First-principles data

According to HSE06, SrPdAgAs2 (P4/nmm) has a calculated band gap of 0.0 eV.
At the HSE06 level, the (010) surface of AgGaO2 (Pna21) (3.5 Å film) shows a calculated smallest direct gap of 2.718 eV. Experiment gives bulk AgGaO2 (β, cristobalite structure, Pna21) a band gap of 2.18 eV.
According to optB86b-vdW, Sc7CBr12 (R3, no. 146) (remark: doubtful: a missing or small moment may come from starting with too little spin, or none) has a density of states within about 0.4 eV of the Fermi level of 0.416 states/eV per atom.
At the HLE17 level, the (0001) face of samarium oxyfluoride (SmOF) (R-3m, no. 166) (6.4 Å thick film) shows a density of states within about 0.2 eV of the Fermi level of 1.484 states/eV per atom, a spin polarisation near the Fermi level of 100 % and a largest spin moment on one atom of 5.192 μB.
At the r²SCAN level, the (100) face of NiPS (P21/c, no. 14) (11.0 Å thick film) shows a work function of 5.1 eV.
According to BEEF-vdW, a Pt dopant on a Ni site (PtNi) in eta-Ti4Ni2O (on 1 of 8 sublattice sites) has a density of states within about 0.4 eV of the Fermi level of 1.057 states/eV per atom, a spin polarisation near the Fermi level of 5.07 %, a net spin moment of the cell of 4.33 μB and a largest spin moment on one atom of 0.269 μB.
According to PBEsol, the (11-20) face of Cd2STe (R3m, no. 160) (8.7 Å thick film) has a surface energy of 0.3 J/m2.
At the LDA level, the (11-20) face of InSn (P-6m2, no. 187) (19.4 Å thick film) (remark: doubtful: it includes the strain energy of another functional's geometry) shows a surface energy of 0.6 J/m2.
According to PBEsol, PoS2 (Fm-3m) has a volume of 24 Å³/atom.
At the PBEsol+DMFT level, VH4O2I2 (C2/m, no. 12) shows a largest lasting moment of a d shell in the paramagnet of 2.985 μB and a largest instantaneous moment of a d shell of 3.067 μB.
According to LDA, the (100) face of W2IrRh (I4/mmm, no. 139) (9.7 Å thick film) has a calculated band gap of 0.0 eV.
According to HSE06, the (110) surface of Bi2SeO6 (Ccce) (5.3 Å film) has a mean distance to the nearest neighbour of 1.853 Å, a distance between the film's outermost nuclei of 4.928 Å and a shortest distance between two atoms of 1.608 Å.
According to PET-MAD-S 1.6 (machine-learned potential), Fr2KAlCl6 (Fm-3m, no. 225) has a lowest optical phonon at the zone centre (negative if imaginary) of 37.19 cm⁻¹.
At the r²SCAN level, a K dopant on a Sr site (KSr) (12-fold site) in Sr6ZnIn (C2/m, no. 12) (on 1 of 24 sublattice sites) shows a density of states within about 0.4 eV of the Fermi level of 0.868 states/eV per atom.
According to BLYP, Cs2PdH4 (P42/mnm, no. 136) has a bulk modulus of 10 GPa.
At the r2SCAN+rVV10 level, the (110) surface of RhPt2Ni2Al5 (P4/mmm) (8.3 Å film) shows a density of states within about 0.2 eV of the Fermi level of 0.392 states/eV per atom.
According to HSE06, PtSbAs (P213, no. 198) has an onset of strong absorption (10 per μm) of 1.100 eV, a reflectance at 589 nm of 52.98 %, a refractive index at 589 nm of 5.268, an extinction coefficient at 589 nm of 2.351, a refractive index at 193 nm of 1.537 and an extinction coefficient at 193 nm of 2.364.
According to HSE06, a Te dopant on a S site (TeS) (site 3 of 3) in Cu2HgSiS4 (Pmn21, no. 31) (on 1 of 16 sublattice sites) has a lattice constant a of 7.707 Å, a lattice constant b of 6.570 Å, a lattice constant c of 6.333 Å, a mean distance from the doped site to its 4 nearest neighbours of 2.585 Å and a change in volume per atom of 2.554 %.
At the PBEsol+DMFT level, Mg2NiAl3 (P63/mmc) shows a largest lasting moment of a d shell in the paramagnet of 0.020 μB and a largest instantaneous moment of a d shell of 0.941 μB.
According to mTASK, the (10-10) face of In2AlPAs2 (P-3m1, no. 164) (13.4 Å thick film) (remark: doubtful) has a work function of 4.5 eV.
According to r2SCAN+rVV10, a Se dopant on a Cl site (SeCl) in Rb2GeCl4Br2 (I4/mmm, no. 139) (on 1 of 16 sublattice sites) has a substitution energy of 2.6 eV.
According to r²SCAN, Sn substituting for Al in La2PtAl (R3m) (1 in 8) has a density of states within about 0.4 eV of the Fermi level of 0.704 states/eV per atom.
According to r²SCAN, a neutral Mg-on-Ag antisite (site 1 of 3) in Sr2MgAg4Ga3 (P-4m2) (30-atom cell) has a density of states within about 0.4 eV of the Fermi level of 0.488 states/eV per atom.
According to PBEsol, the (010) face of Sc3GeTe2 (Fddd, no. 70) (8.5 Å thick film) has a work function of 3.6 eV.
At the r2SCAN+rVV10 level, Hg substituting for Ag in AgAlSiSe4 (I-4) (1 in 5) shows a substitution energy of 1.3 eV.
According to LDA, SnGeSe3 (P-31m) has a density of states within about 0.4 eV of the Fermi level of 0.367 states/eV per atom.
At the r²SCAN level, MgSnFeF6 (C2, no. 5) shows a calculated band gap of 1.4 eV.
At the SOGGA11 level, RbNa2Au3BiSb (R3m, no. 160) shows a shear modulus (Hill average) of 13.66 GPa, a Young's modulus (Hill average) of 33.71 GPa, a highest zone-centre vibration of the computed cell of 176.0 cm⁻¹, an energy of mixing from RbNa2Au3Bi2 and RbNa2Au3Sb2 in the R-3m structure of 1.456 meV/atom, a Poisson's ratio (Hill average) of 0.234 and a longitudinal speed of sound in a polycrystal of 2.286 km/s.
At the r2SCAN+rVV10 level, a neutral Ir vacancy (VIr) in YIrZn4 (F-43m, no. 216) (24 atoms per supercell) shows a largest spin moment on one atom of 0.053 μB.
According to r²SCAN, a P dopant on a Si site (PSi) (site 4 of 6) in Si11C (P-4m2, no. 115) (on 1 of 44 sublattice sites) has a lattice constant a of 3.718 Å, a lattice constant c of 15.81 Å, a mean distance from the doped site to its 4 nearest neighbours of 2.318 Å and a change in volume per atom of -0.495 %.
At the r²SCAN level, rutile-type zirconia shows a hole mass (harmonic mean over directions) of 1.940 m_e.
According to r²SCAN, PbCd2HgSe4 (I-42m) has a hole mass (harmonic mean over directions) of 1.006 m_e, a shear modulus (Hill average) of 4.48 GPa, a Young's modulus (Hill average) of 13.01 GPa, an elastic constant C11 of 53.59 GPa, an elastic constant C12 of 41.76 GPa and an elastic constant C13 of 42.18 GPa.